Calculated properties

CCSD(T) with measured sublimation enthalpies and rev-vdW-DF2's formation energy of the solid gives the reaction Ni(tmeda)Cl2(g) + 6 SiH3Cl(g) → NiSi2(s) + tmeda(g) + 4 SiCl2(g) + 9 H2(g) (tmeda: tetramethylethylenediamine) a ΔH_rxn(298 K) of 4.25 eV. ωB97M-V with measured sublimation enthalpies predicts that the reaction Ru(cymene)(chd)(g) + 43 O3(g) → Ru(s) + 16 CO2(g) + 43 O2(g) + 11 H2O(g) (chd: 1,3-cyclohexadiene, cymene: p-cymene) (remark: this method missed its lab check) has a ΔH_rxn(298 K) of -173.93 eV. ωB97M(2) with measured sublimation enthalpies and rev-vdW-DF2's formation energy of the solid predicts that the net deposition reaction Ti(C₆H₆)₂ (g) + 2⁄3 Si₃H₈ (g) -> TiSi₂ (s) + 2 C₆H₆ (g) + 8⁄3 H₂ (g) (remark: the same calculation in ωB97M-V missed its lab check) has a ΔH_rxn(298 K) of -2.31 eV. CCSD(T) with measured sublimation enthalpies and rev-vdW-DF2's formation energy of the solid gives the reaction Nb(N(CH3)2)5(g) + 2 SiH3CH3(g) → NbSi2(s) + 5 CH3NCH2(g) + 9/2 H2(g) + 2 CH4(g) a ΔH_rxn(298 K) of 2.87 eV. ωB97M-V with measured sublimation enthalpies and rev-vdW-DF2's formation energy of the solid gives the reaction 3 MoBr4(g) + SiCl4(g) + 8 H2(g) → Mo3Si(s) + 12 HBr(g) + 4 HCl(g) (remark: this method missed its lab check) a ΔH_rxn(298 K) of 0.82 eV. ωB97M(2) with measured sublimation enthalpies gives the reaction MoHCp(CO)3(g) + 5/2 HCHO(g) → Mo(s) + 5/2 C2H2(g) + 11/2 CO(g) + 3 H2(g) (remark: the same calculation in ωB97M-V missed its lab check) a ΔH_rxn(298 K) of 6.42 eV. ωB97M-V with measured sublimation enthalpies and rev-vdW-DF2's formation energy of the solid gives the reaction Ni(tmeda)Cl2(g) + 11/3 AlH3(N(CH3)3)(g) → NiAl3(s) + 2/3 AlCl3(g) + tmeda(g) + 11/3 N(CH3)3(g) + 11/2 H2(g) (tmeda: tetramethylethylenediamine) (remark: this method missed its lab check) a ΔH_rxn(298 K) of -1.96 eV. ωB97M-V with measured sublimation enthalpies and rev-vdW-DF2's formation energy of the solid predicts that the reaction 3 Ir(acac)(CO)2(g) + 5 SiH4(g) → Ir3Si5(s) + 3 CH3C(O)CHCCH2(g) + 3/2 CO2(g) + 9/2 CO(g) + 10 H2(g) + 3/2 H2O(g) (acac: acetylacetonate) (remark: this method missed its lab check) has a ΔH_rxn(298 K) of 0.40 eV. ωB97M-V with measured sublimation enthalpies and rev-vdW-DF2's formation energy of the solid gives the reaction 7 AlH3(N(CH3)3)(g) + TiCl4(g) → Al3Ti(s) + 4 AlH2Cl(g) + 7 N(CH3)3(g) + 13/2 H2(g) (remark: this method missed its lab check) a ΔH_rxn(298 K) of 2.01 eV. ωB97M(2) with measured sublimation enthalpies and rev-vdW-DF2's formation energy of the solid gives the reaction IrH(PF3)4(g) + 2 SiH3Cl(g) → IrSi(s) + 4 PF3(g) + SiCl2(g) + 7/2 H2(g) (remark: the same calculation in ωB97M-V missed its lab check) a ΔH_rxn(298 K) of 3.02 eV. CCSD(T) with measured sublimation enthalpies gives the reaction Rh(acac)(cod)(g) + 67/2 H2O2(g) → Rh(s) + 13 CO2(g) + 43 H2O(g) (acac: acetylacetonate, cod: 1,5-cyclooctadiene) a ΔH_rxn(298 K) of -111.16 eV. ωB97M(2) with measured sublimation enthalpies predicts that the reaction Ir(acac)(CO)2(g) → Ir(s) + 2 CH2CO(g) + 1/2 C2H2(g) + 2 CO(g) + H2(g) (acac: acetylacetonate) (remark: the same calculation in ωB97M-V missed its lab check) has a ΔH_rxn(298 K) of 5.43 eV. ωB97M-V with measured sublimation enthalpies and rev-vdW-DF2's formation energy of the solid predicts that the reaction 6 Al(C2H5)3(g) + Ru(CO)4(g) → RuAl6(s) + 9 C2H4(g) + 9 C2H6(g) + 4 CO(g) (remark: this method missed its lab check) has a ΔH_rxn(298 K) of -0.21 eV. ωB97M(2) with measured sublimation enthalpies and rev-vdW-DF2's formation energy of the solid gives the reaction Co(iPr-amd)2(g) + 3/2 Al(CH3)2Cl(g) → CoAl(s) + 1/2 AlCl3(g) + 17/6 CH3CHCH2(g) + 2 CH3CN(g) + 2 HCN(g) + 9/2 CH4(g) (iPr-amd: N,N'-diisopropylacetamidinate) (remark: the same calculation in ωB97M-V missed its lab check) a ΔH_rxn(298 K) of 2.61 eV. ωB97M(2) with measured sublimation enthalpies and rev-vdW-DF2's formation energy of the solid gives the reaction WBr5(g) + 9 SiH3Cl(g) → WSi2(s) + 5/2 SiBr2(g) + 9/2 SiCl2(g) + 27/2 H2(g) (remark: the same calculation in ωB97M-V missed its lab check) a ΔH_rxn(298 K) of 5.77 eV. ωB97M-V with measured sublimation enthalpies and rev-vdW-DF2's formation energy of the solid gives the reaction Co(iPr-dad)2(g) + 2 SiH2I2(g) → CoSi2(s) + 3 CH3CCH(g) + 2 CH3CN(g) + 1/2 C2H4(g) + 2 HCN(g) + 5 H2(g) + 4 HI(g) (iPr-dad: 1,4-diisopropyl-1,4-diazabutadiene) (remark: this method missed its lab check) a ΔH_rxn(298 K) of 11.60 eV. CCSD(T) with measured sublimation enthalpies and rev-vdW-DF2's formation energy of the solid predicts that the gas-to-solid reaction forming one MoSi₂(s) from MoBr₄(g) and 8 SiH₃Cl(g), with 2 SiBr₂(g), 4 SiCl₂(g) and 12 H₂(g) as by-products has a ΔH_rxn(298 K) of 3.70 eV. ωB97M-V with measured sublimation enthalpies and rev-vdW-DF2's formation energy of the solid predicts that the reaction Rh(acac)(CO)2(g) + AlI3(g) + 1/2 H2(g) → RhAl(s) + CH3CCC(CH3)O(g) + 2 CO(g) + 3/2 I2(g) + H2O(g) (acac: acetylacetonate) (remark: this method missed its lab check) has a ΔH_rxn(298 K) of 2.84 eV. ωB97M-V with measured sublimation enthalpies gives the reaction W((CH3)3CN)2(N(CH3)2)2(g) + H2(g) → W(s) + 2 CH3C(CH2)CH3(g) + 2 CH3NCH2(g) + 2 NH3(g) (remark: this method missed its lab check) a ΔH_rxn(298 K) of 1.65 eV. CCSD(T) with measured sublimation enthalpies predicts that the overall reaction TaF₅(g) + 5 Al(CH₃)₃(g) → Ta(s) + 5 Al(CH₃)₂F(g) + 5 CH₃(g) has a ΔH_rxn(298 K) of 6.25 eV. CCSD(T) with measured sublimation enthalpies and rev-vdW-DF2's formation energy of the solid predicts that the reaction 5 TaF5(g) + 37/8 Si2Cl6(g) + 111/8 H2(g) → Ta5Si3(s) + 25/4 SiF4(g) + 111/4 HCl(g) has a ΔH_rxn(298 K) of 7.04 eV. ωB97M(2) with measured sublimation enthalpies and rev-vdW-DF2's formation energy of the solid predicts that the reaction Ni(PF3)4(g) + SiCl4(g) + 2 H2(g) → NiSi(s) + 4 PF3(g) + 4 HCl(g) (remark: the same calculation in ωB97M-V missed its lab check) has a ΔH_rxn(298 K) of 5.67 eV. ωB97M-V with measured sublimation enthalpies and rev-vdW-DF2's formation energy of the solid predicts that the formation of Ru₂Si₃(s) + 6 SiHCl₃(g) + 10 CO(g) + 6 H₂(g) from 2 Ru(CO)₅(g) + 9 SiH₂Cl₂(g) (remark: this method missed its lab check) has a ΔH_rxn(298 K) of -0.89 eV. ωB97M(2) with measured sublimation enthalpies and rev-vdW-DF2's formation energy of the solid gives the reaction 1/2 [Cu(iPr-amd)]2(g) + 3/2 [AlCl3]2(g) + 11/2 H2(g) → CuAl2(s) + AlH2(iPr-amd)(g) + 9 HCl(g) (iPr-amd: N,N'-diisopropylacetamidinate) (remark: the same calculation in ωB97M-V missed its lab check) a ΔH_rxn(298 K) of 9.94 eV. ωB97M-V with measured sublimation enthalpies predicts that the reaction 2 Al(CH3)2Cl(g) + 1/2 [CoCl2]2(g) + H2(g) → Co(s) + 2 Al(CH3)Cl2(g) + 2 CH4(g) (remark: this method missed its lab check) has a ΔH_rxn(298 K) of -3.49 eV. ωB97M(2) with measured sublimation enthalpies and rev-vdW-DF2's formation energy of the solid predicts that the reaction 7/4 TiI4(g) + 1/2 Si2Cl6(g) + 7/2 H2(g) → TiSi(s) + 3/4 TiCl4(g) + 7 HI(g) (remark: the same calculation in ωB97M-V missed its lab check) has a ΔH_rxn(298 K) of 4.75 eV. CCSD(T) with measured sublimation enthalpies and rev-vdW-DF2's formation energy of the solid predicts that the reaction 3 Ni(CH2CHCH2)2(g) + SiH4(g) → Ni3Si(s) + 5 CH3CHCH2(g) + CH2CCH2(g) has a ΔH_rxn(298 K) of -4.52 eV. ωB97M-V with measured sublimation enthalpies predicts that the reaction 1/4 [CuCl]4(g) + 1/2 N2H4(g) → Cu(s) + 1/2 NHNH(g) + HCl(g) (remark: this method missed its lab check) has a ΔH_rxn(298 K) of 0.62 eV. ωB97M(2) with measured sublimation enthalpies and rev-vdW-DF2's formation energy of the solid predicts that the reaction Ru(acac)2(CO)2(g) + Al(CH3)3(g) → RuAl(s) + 1/2 CH3CHCHC(CH3)O(g) + 3 CH3CCH(g) + 3/2 HCHO(g) + 2 CO(g) + 2 H2O(g) (acac: acetylacetonate) (remark: the same calculation in ωB97M-V missed its lab check) has a ΔH_rxn(298 K) of 7.29 eV. CCSD(T) with measured sublimation enthalpies and rev-vdW-DF2's formation energy of the solid gives the reaction IrH(PF3)4(g) + 5 Al(CH3)3(g) + 13 H2(g) → IrAl(s) + 4 AlF3(g) + 15 CH4(g) + 4 PH3(g) a ΔH_rxn(298 K) of -18.45 eV. ωB97M-V with measured sublimation enthalpies and rev-vdW-DF2's formation energy of the solid gives the reaction Cu(hfac)2(g) + 3 Al(CH3)3(g) → CuAl(s) + 2 Al(hfac)(CH3)2(g) + 5 CH3(g) (hfac: hexafluoroacetylacetonate) (remark: this method missed its lab check) a ΔH_rxn(298 K) of 3.55 eV. CCSD(T) with measured sublimation enthalpies and rev-vdW-DF2's formation energy of the solid gives the reaction Ta(CH3)3Cl2(g) + 25/2 SiH2Cl2(g) → TaSi2(s) + 15/2 SiHCl3(g) + 3 SiH3CH3(g) + 2 H2(g) + 9/2 HCl(g) a ΔH_rxn(298 K) of -0.70 eV.